The (100) facet of AgCuMg4 (I422, tetragonal) (13.0 Å thick film) was studied in r2SCAN+rVV10, where its electronic density of states near the Fermi level (within about 0.2 eV) equals 0.426 states/eV per atom.

A neutral Cu-on-Y antisite defect (CuY) in CuSeY2 (R-3m, rhombohedral) (vs. pure elements, 28 atoms/cell) was studied in PBEsol, where its formation energy E_f equals 2.22 eV.

V8Pd (I4/mmm) was studied in HSE06, where its electronic density of states near the Fermi level (within about 0.4 eV) equals 0.771 states/eV per atom.

The (001) surface of IrPTe (P21/c) (6.0 Å film) was studied in PBEsol, where its surface energy σ equals 1.03 J m-2.

Al2GaPSb2 (P3m1, trigonal) was studied in HSE12s, where its theoretical widest DOS gap near the Fermi level E_F equals 0.224 eV and its theoretical energy separation between the highest filled and lowest empty states equals 0.224 eV.

Within r2SCAN, Bi substituting for Nb in Nb3Ir (Pm-3n) (1 in 24) is found to have an electronic density of states near the Fermi level (within about 0.4 eV) of 0.684 states/eV per atom.

YURh4B4C2 (Cmmm) was studied in AM05 (remark: doubtful: it includes the strain energy of another functional's geometry), where its formation energy per atom equals -0.51 eV per atom.

Within PBEsol, a Bi atom occupying a Si lattice site (BiSi) in SiZr2 (I4/mcm, tetragonal) (on 1 of 8 sublattice sites) is found to have a substitutional energy of 1.81 eV.

Within MACE-MPA-0 (machine-learned potential), InGaAl2P4 (I-42m) is found to have an atomic volume of 22.2 Å^3/atom.

PdNiSi2 (P21/m) was studied in SevenNet-0 (machine-learned potential), where its compression modulus equals 156 GPa.

Within HSE12, a Si atom occupying a P lattice site (SiP) (next to 4 Al) in Al5As4In2P3 (R3m, rhombohedral) (on 1 of 9 sublattice sites) (remark: doubtful) is found to have a total spin magnetic moment of the cell of 1 μ_B.

The (100) facet of Al2AuGaLa (Imm2, orthorhombic) (8.6 Å thick film) was studied in LDA, where its theoretical electronic band gap equals 0.00 eV.

Within PBEsol, the (11-20) facet of ordered InP0.5As0.25Sb0.25 (P3m1, trigonal) (10.7 Å thick film) is found to have a valence band maximum below the vacuum level of 4.86 eV.

Ca3AuIn3Ge2 (P31m) was studied in SCAN+rVV10, where its electronic density of states near the Fermi level (within about 0.4 eV) equals 0.196 states/eV per atom.

A film, in (101) orientation, of Mg2PdSn2 (around 9 Å in thickness, indices relative to the ordered structure's axes, outermost Mg exchanged for Cd) was studied in r2SCAN, where its electronic density of states near the Fermi level (within about 0.2 eV) equals 0.205 states/eV per atom.

Within MACE-MPA-0 (machine-learned potential), a neutral H interstitial in CsScHgF6 (P312) (27-atom cell, from the pure elements) is found to have a formation energy E_f of -0.15 eV.